{"compound": "Cl at the Σ9 (221)[1-10] symmetric tilt grain boundary in bcc W", "system": "one solute atom per 0.90 nm²", "method": "r2SCAN", "remark": "not checked against measurements", "surface segregation energy from a substitutional site in bulk W, solute left at its as-cleaved site (negative if bound) [eV]": -7.26}